At the rev-vdW-DF2 level, the reaction cyclo[C(CHCH)CCHCHCHCH]* + O* → cyclo[C(CCH)CCHCHCHCH]* + OH* on Ru(10-15) (remark: not checked against measurements) shows a reaction energy at infinite separation of the adsorbed species of 0.00 eV.